[r2SCAN ΔSCF on r2SCAN+rVV10 geometries] amorphous SiO₂ with a surface OH density of 4.1 nm⁻², C atom (in a molecule with no bond to the surface; bonded to 3 H and C; one of 3 alike) of intact adsorbed NEt3, coverage 0.69 per nm² (remark: not checked against measurements; one small patch, and a learned potential made the glass; the surface is metastable, as it has a lower form; at best metastable, as a reacted form is lower): core-level C 1s binding-energy shift (relative to C bonded to 3 H and C in gaseous NEt3) = 0.00 eV, initial-state part of the C 1s shift (relative to C bonded to 3 H and C in gaseous NEt3) = 0.61 eV, final-state (screening) part of the C 1s shift (relative to C bonded to 3 H and C in gaseous NEt3) = -0.61 eV